Computed values

F5Fr2Zn (P4/mmm), uniaxially strained by -1% along [110] by PBEsol => energy relative to the unstrained cell 0.126 meV/atom, uniaxial stress, positive in tension -0.208 GPa
rutile GeO2 (P42/mnm), +2% uniaxial strain along [001], other dimensions held by AM05 => energy relative to the unstrained cell 5.592 meV/atom, uniaxial stress, positive in tension 9.883 GPa